Computed values

1. ZnBeS2 (Cm): r2SCAN computed Eg^dir 3.82 eV
2. nickel(II) hexafluoroantimonate (P-1): r2SCAN+U+rVV10 computed Eg^dir 4.88 eV, computed Eg (with SOC) 4.83 eV
3. Ba2SnF8 (C2/m): r2SCAN computed Eg^dir 5.40 eV, computed Eg (with SOC) 5.39 eV
4. CdPtCl6 (P-31c): r2SCAN+rVV10 computed Eg^dir 2.30 eV, computed Eg (with SOC) 2.30 eV
5. erbium selenite (P-1): r2SCAN (remark: 4f levels left out) computed Eg^dir 4.51 eV
6. PdB2S4O16 (P-1): r2SCAN+rVV10 computed Eg^dir 1.81 eV